DFT results

DFT-HSE06 gives Re_{Si} in alpha-Si3N4 (space group P31c) (on the 6c site with 4 N neighbours at a mean 1.74 Å) a distance from the Re atom to its nearest neighbour, N (charge -1) of 1.90 Å, a displacement of the Re atom from the lattice site (charge -1) of 0.42 Å, a distance from the Re atom to its nearest neighbour, N (charge -3) of 2.03 Å, a displacement of the Re atom from the lattice site (charge -3) of 0.49 Å, a distance from the Re atom to its nearest neighbour, N (charge -4) of 2.02 Å and a displacement of the Re atom from the lattice site (charge -4) of 0.65 Å.